- gaseous Ta(NEt2)2, name: bis(diethylamido)tantalum: binary-encounter-Bethe (BEB) theory on Hartree-Fock orbitals with an ωB97M-V threshold (remark: not checked against measurements; Hartree-Fock's electronic state may differ from DFT's) electron-impact total ionization cross section (TICS) at 50 eV 29.9 Å², electron-impact total ionization cross section (TICS) at 70 eV 31.5 Å², electron-impact total ionization cross section (TICS) at 100 eV 30.4 Å², electron-impact total ionization cross section (TICS) at 200 eV 24.0 Å², electron-impact total ionization cross section (TICS) at 500 eV 14.0 Å², electron-impact total ionization cross section (TICS) at 1000 eV 8.48 Å²
- gaseous Sn(dmamp)2, name: bis(1-dimethylamino-2-methyl-2-propoxo)tin: binary-encounter-Bethe (BEB) theory on Hartree-Fock orbitals with an ωB97M-V threshold (remark: not checked against measurements) electron-impact total ionization cross section (TICS) at 50 eV 39.0 Å², electron-impact total ionization cross section (TICS) at 70 eV 41.8 Å², electron-impact total ionization cross section (TICS) at 100 eV 41.1 Å², electron-impact total ionization cross section (TICS) at 200 eV 32.9 Å², electron-impact total ionization cross section (TICS) at 500 eV 19.4 Å², electron-impact total ionization cross section (TICS) at 1000 eV 11.8 Å²
- gaseous Ru(MeCp)H, name: hydrido(methylcyclopentadienyl)ruthenium: binary-encounter-Bethe (BEB) theory on Hartree-Fock orbitals with an ωB97M-V threshold (remark: not checked against measurements; Hartree-Fock's electronic state may differ from DFT's) electron-impact total ionization cross section (TICS) at 50 eV 18.7 Å², electron-impact total ionization cross section (TICS) at 70 eV 19.7 Å², electron-impact total ionization cross section (TICS) at 100 eV 19.1 Å², electron-impact total ionization cross section (TICS) at 200 eV 15.3 Å², electron-impact total ionization cross section (TICS) at 500 eV 9.01 Å², electron-impact total ionization cross section (TICS) at 1000 eV 5.47 Å²
- gaseous In(vinyl), name: vinylindium: binary-encounter-Bethe (BEB) theory on Hartree-Fock orbitals with an ωB97M-V threshold (remark: not checked against measurements) electron-impact total ionization cross section (TICS) at 50 eV 9.40 Å², electron-impact total ionization cross section (TICS) at 70 eV 9.68 Å², electron-impact total ionization cross section (TICS) at 100 eV 9.26 Å², electron-impact total ionization cross section (TICS) at 200 eV 7.34 Å², electron-impact total ionization cross section (TICS) at 500 eV 4.39 Å², electron-impact total ionization cross section (TICS) at 1000 eV 2.70 Å²